Computed values

| formula | system | functional | remark | result |
|---|---|---|---|---|
| bare Cu(111) | tetrakis(dimethylamido)hafnium adsorbed on a full inhibitor layer of octylphosphonic acid (bound by OctPO3H2 → PC8H18O3* + ½ H2; 5.4 per nm²), less one molecule per cell,, 1.48 nm² cell | r2SCAN+rVV10 | the reference layer relaxed to a lower form | shortest H···H distance between the molecule and an inhibitor 2.26 Å; precursor Hf height relative to the top of the undisturbed layer (highest heavy atom) 3.6 Å; Bader net charge of the adsorbate 0.01 e |
| pristine TiN(100) | tricarbonyl(1,3-cyclohexadiene)ruthenium adsorbed on a full inhibitor layer of ethanol (bound by EtOH → C2H5O* + ½ H2; 6.7 per nm²), slab cell with a surface area of 1.78 nm² | r2SCAN+rVV10 | its electronic state is in doubt | shortest H···H distance between the molecule and an inhibitor 2.18 Å; precursor Ru height relative to the top of the undisturbed layer (highest heavy atom) 3.4 Å; Bader net charge of the adsorbate -0.01 e |